DFT results

amorphous In-Ga mixed oxide with a molar In-to-Ga ratio of 2:1, In atom (bonded to 6 O at 2.06 to 2.46 Å), defect-free, quenched sample 7 | r2SCAN with semicore states (remark: such values missed their lab check, which had only other elements; a learned potential made the glass; the sign means little, as η is near 1) | ¹¹⁵In quadrupolar coupling constant C_Q 228 MHz
am-In₂O₃, In atom (bonded to 6 O; 3.83 Å from the defect) at an O vacancy (charge 0; the missing O was bonded to 4 In; nearest metals In at 2.0 Å, In at 2.1 Å, In at 2.3 Å, In at 2.8 Å and In at 3.4 Å) | HSE06 on r2SCAN geometries (remark: such values missed their lab check, which had only other elements; a learned potential made the glass; the structure isn't a minimum in HSE06; it may ionize in a larger cell) | ¹¹⁵In quadrupolar coupling constant C_Q 190 MHz
amorphous InGaZnO_x (In/Ga/Zn molar ratio 4/1/1), In atom (with a share of the trapped electrons; neighbours O at 2.10, 2.13 and 2.14 Å; nearest metal In at 2.74 Å; 3.69 Å from the defect) at interstitial H (charge -1; as a hydroxyl; nearest metals Zn at 2.5 Å, In at 2.5 Å, In at 2.7 Å, In at 2.8 Å and In at 3.0 Å) | HSE06 on r2SCAN geometries (remark: such values missed their lab check, which had only other elements; a learned potential made the glass; metals trap two of the electrons, and in HSE06 such forms are almost never as stable as charge +1; includes a lasting rearrangement of the glass) | ¹¹⁵In quadrupolar coupling constant C_Q -326 MHz | quadrupole asymmetry parameter η 0.72
amorphous In-Zn mixed oxide with a molar In-to-Zn ratio of 2:1, In atom (with a share of the trapped electrons; neighbours O at 2.08, 2.10, 2.17 and 2.27 Å; nearest metal In at 2.77 Å; 3.09 Å from the defect) at interstitial H (charge -1; as a hydroxyl; nearest metals Zn at 2.4 Å, Zn at 2.5 Å, In at 2.7 Å, In at 2.8 Å and In at 3.0 Å) | HSE06 on r2SCAN geometries (remark: such values missed their lab check, which had only other elements; a learned potential made the glass; metals trap two of the electrons, and in HSE06 such forms are almost never as stable as charge +1; includes a lasting rearrangement of the glass) | ¹¹⁵In quadrupolar coupling constant C_Q 148 MHz | quadrupole asymmetry parameter η 0.13
amorphous In-Ga mixed oxide with a molar In-to-Ga ratio of 1:2, In atom (bonded to 5 O; to 6 O without the defect; 2.22 Å from the defect) at an O vacancy (charge +2; the missing O was bonded to 1 In and 2 Ga; nearest metals Ga at 2.0 Å, Ga at 2.1 Å, In at 2.2 Å, Ga at 3.3 Å and Ga at 3.5 Å) | HSE06 on r2SCAN geometries (remark: such values missed their lab check, which had only other elements; a learned potential made the glass) | ¹¹⁵In quadrupolar coupling constant C_Q -220 MHz
amorphous In-Zn mixed oxide with a molar In-to-Zn ratio of 1:2, In atom (bonded to 5 O; to 6 O without the defect; 2.43 Å from the defect) at an O vacancy (charge +2; the missing O was bonded to 2 In and 2 Zn; nearest metals Zn at 2.1 Å, Zn at 2.3 Å, In at 2.4 Å, In at 2.4 Å and Zn at 2.8 Å) | HSE06 on r2SCAN geometries (remark: such values missed their lab check, which had only other elements; a learned potential made the glass; includes a lasting rearrangement of the glass) | ¹¹⁵In quadrupolar coupling constant C_Q 195 MHz
amorphous In-Ga mixed oxide with a molar In-to-Ga ratio of 3:1, In atom (bonded to 5 O; 2.84 Å from the defect) at an O vacancy (charge +2; the missing O was bonded to 3 In; nearest metals In at 2.4 Å, In at 2.6 Å, In at 2.8 Å, In at 2.8 Å and Ga at 2.9 Å) | LAK on r2SCAN geometries (remark: such values missed their lab check, which had only other elements; a learned potential made the glass) | ¹¹⁵In quadrupolar coupling constant C_Q 264 MHz
amorphous In-Ga-Zn oxide (In:Ga:Zn = 3:2:1), In atom (with a share of the trapped electrons; neighbours O at 2.12, 2.12, 2.17 and 2.45 Å; nearest metal In at 2.90 Å; 1.69 Å from the defect) at an O vacancy with one H 2.8 Å away (charge -1; as H on metal; the missing O was bonded to 4 In; the metals nearest to the vacant site are In at 1.7 Å, In at 2.0 Å, In at 2.2 Å, In at 2.4 Å and Ga at 3.4 Å) | DFT-r2SCAN (remark: such values missed their lab check, which had only other elements; a learned potential made the glass; it may ionize in a larger cell; metals trap two of the electrons, and in HSE06 such forms are almost never as stable as charge +1) | ¹¹⁵In quadrupolar coupling constant C_Q -139 MHz | quadrupole asymmetry parameter η 0.48
amorphous InGaZnO_x (In/Ga/Zn molar ratio 3/1/1), In atom (with a share of the trapped electrons; neighbours O at 2.01, 2.15, 2.17 and 2.36 Å; nearest metal Ga at 2.63 Å; 1.63 Å from the defect) at an O vacancy with one H 4.0 Å away (charge -1; as H on metal; the missing O was bonded to 2 In and 2 Zn; the metals nearest to the vacant site are Ga at 1.6 Å, In at 1.6 Å, Zn at 2.1 Å, Ga at 3.2 Å and Zn at 3.4 Å) | LAK on r2SCAN geometries (remark: such values missed their lab check, which had only other elements; a learned potential made the glass; it may ionize in a larger cell; metals trap two of the electrons, and in HSE06 such forms are almost never as stable as charge +1) | ¹¹⁵In quadrupolar coupling constant C_Q 209 MHz | quadrupole asymmetry parameter η 0.62
amorphous InGaZnO_x (In/Ga/Zn molar ratio 5/1/6), In atom (bonded to 5 O; to 6 O without the defect; 2.47 Å from the defect) at an O vacancy holding one H (charge +1; as H on metal; the missing O was bonded to 2 In and 2 Zn; nearest metals Zn at 1.7 Å, In at 2.0 Å, In at 2.6 Å, Zn at 2.8 Å and Zn at 3.0 Å) | HSE06 on r2SCAN geometries (remark: such values missed their lab check, which had only other elements; a learned potential made the glass) | ¹¹⁵In quadrupolar coupling constant C_Q 231 MHz
amorphous InGaZnO_x (In/Ga/Zn molar ratio 2/3/1), In atom (bonded to 6 O at 2.09 to 2.30 Å), defect-free, quenched sample 5 | r2SCAN with semicore states (remark: such values missed their lab check, which had only other elements; a learned potential made the glass; the sign means little, as η is near 1) | ¹¹⁵In quadrupolar coupling constant C_Q -122 MHz
amorphous InGaZnO_x (In/Ga/Zn molar ratio 1/1/4), In atom (bonded to 5 O; 3.74 Å from the defect) at an O vacancy (charge 0; the missing O was bonded to 1 In and 3 Zn; nearest metals Zn at 1.5 Å, Zn at 1.6 Å, Zn at 1.6 Å, In at 2.4 Å and Zn at 3.6 Å) | DFT-r2SCAN (remark: such values missed their lab check, which had only other elements; a learned potential made the glass) | ¹¹⁵In quadrupolar coupling constant C_Q 154 MHz | quadrupole asymmetry parameter η 0.85
amorphous In-Zn mixed oxide with a molar In-to-Zn ratio of 5:1, In atom (bonded to 4 O at 2.04 to 2.17 Å), defect-free, quenched sample 4 | LAK on r2SCAN geometries (remark: such values missed their lab check, which had only other elements; a learned potential made the glass) | ¹¹⁵In quadrupolar coupling constant C_Q -308 MHz
amorphous InGaZnO_x (In/Ga/Zn molar ratio 2/1/2), In atom (bonded to 5 O at 2.07 to 2.23 Å) (the higher in coupling of 2 such), defect-free, quenched sample 5 | r2SCAN with semicore states (remark: such values missed their lab check, which had only other elements; a learned potential made the glass) | ¹¹⁵In quadrupolar coupling constant C_Q 294 MHz
amorphous In-Ga oxide (In:Ga = 1:1), In atom (neighbours O at 2.05, 2.08, 2.16, 2.26 and 2.35 Å; nearest metal In at 3.18 Å; 2.38 Å from the defect) at an O vacancy (charge +2; the missing O was bonded to 2 In and 1 Ga; nearest metals In at 2.3 Å, In at 2.4 Å, Ga at 3.3 Å, In at 3.4 Å and In at 3.6 Å) | DFT-r2SCAN (remark: such values missed their lab check, which had only other elements; a learned potential made the glass; the sign means little, as η is near 1) | ¹¹⁵In quadrupolar coupling constant C_Q -248 MHz | quadrupole asymmetry parameter η 0.90
amorphous In-Zn oxide (In:Zn = 1:5), In atom (bonded to 4 O and 1 H; to 5 O without the defect; 2.03 Å from the defect) at an O vacancy holding one H (charge +1; as H on metal; the missing O was bonded to 2 In and 2 Zn; nearest metals Zn at 2.0 Å, Zn at 2.0 Å, In at 2.2 Å, In at 2.9 Å and Zn at 3.2 Å) | LAK on r2SCAN geometries (remark: such values missed their lab check, which had only other elements; a learned potential made the glass) | ¹¹⁵In quadrupolar coupling constant C_Q -311 MHz
amorphous In-Zn mixed oxide with a molar In-to-Zn ratio of 1:3, In atom (with a share of the trapped electrons; neighbours O at 2.11, 2.21, 2.30 and 2.38 Å; nearest metal Zn at 2.86 Å; 1.42 Å from the defect) at an O vacancy with one H 4.1 Å away (charge -1; as H on metal; the missing O was bonded to 1 In and 3 Zn; the metals nearest to the vacant site are In at 1.4 Å, Zn at 1.8 Å, Zn at 2.1 Å, Zn at 2.7 Å and Zn at 3.3 Å) | HSE06 on r2SCAN geometries (remark: such values missed their lab check, which had only other elements; a learned potential made the glass; it may ionize in a larger cell; metals trap two of the electrons, and in HSE06 such forms are almost never as stable as charge +1) | ¹¹⁵In quadrupolar coupling constant C_Q 180 MHz | quadrupole asymmetry parameter η 0.40
amorphous InGaZnO_x (In/Ga/Zn molar ratio 2/1/3), In atom (bonded to 5 O; to 6 O without the defect; 2.54 Å from the defect) at an O vacancy (charge 0; the missing O was bonded to 3 In and 1 Zn; nearest metals In at 1.9 Å, Zn at 2.3 Å, In at 2.4 Å, In at 2.5 Å and Zn at 2.8 Å) | LAK on r2SCAN geometries (remark: such values missed their lab check, which had only other elements; a learned potential made the glass; it may ionize in a larger cell) | ¹¹⁵In quadrupolar coupling constant C_Q 236 MHz
amorphous InGaZnO_x (In/Ga/Zn molar ratio 10/1/1), In atom (bonded to 4 O; to 5 O without the defect; 2.18 Å from the defect) at an O vacancy (charge 0; the missing O was bonded to 3 In and 1 Ga; nearest metals Ga at 1.5 Å, In at 2.2 Å, In at 2.2 Å, In at 2.8 Å and In at 3.6 Å) | HSE06 on r2SCAN geometries (remark: such values missed their lab check, which had only other elements; a learned potential made the glass; the structure isn't a minimum in HSE06; includes a lasting rearrangement of the glass) | ¹¹⁵In quadrupolar coupling constant C_Q 217 MHz
am-InGaZnO₄, In atom (with a share of the trapped electrons; neighbours O at 2.12, 2.13, 2.21 and 2.27 Å; nearest metal In at 2.83 Å; 1.78 Å from the defect) at an O vacancy with one H 3.5 Å away (charge -1; as H on metal; the missing O was bonded to 3 In and 1 Ga; the metals nearest to the vacant site are In at 1.6 Å, In at 1.8 Å, In at 2.2 Å, Zn at 3.5 Å and Ga at 3.6 Å) | DFT-r2SCAN (remark: such values missed their lab check, which had only other elements; a learned potential made the glass; metals trap two of the electrons, and in HSE06 such forms are almost never as stable as charge +1) | ¹¹⁵In quadrupolar coupling constant C_Q -133 MHz | quadrupole asymmetry parameter η 0.71
amorphous In-Zn mixed oxide with a molar In-to-Zn ratio of 1:1, In atom (bonded to 5 O and 1 H; to 5 O without the defect; 1.93 Å from the defect) at interstitial H (charge -1; as H on metal; nearest metals Zn at 1.6 Å, In at 1.9 Å, Zn at 2.2 Å, In at 3.2 Å and In at 3.2 Å) | LAK on r2SCAN geometries (remark: such values missed their lab check, which had only other elements; a learned potential made the glass; usually not the lowest form at this charge) | ¹¹⁵In quadrupolar coupling constant C_Q -70 MHz
amorphous In-Ga-Zn oxide (In:Ga:Zn = 1:4:1), In atom (bonded to 5 O; 3.49 Å from the defect) at interstitial H (charge -1; as H on metal; nearest metals Zn at 1.7 Å, Zn at 1.7 Å, Ga at 2.6 Å, Ga at 3.1 Å and In at 3.3 Å) | HSE06 on r2SCAN geometries (remark: such values missed their lab check, which had only other elements; a learned potential made the glass; usually not the lowest form at this charge) | ¹¹⁵In quadrupolar coupling constant C_Q 397 MHz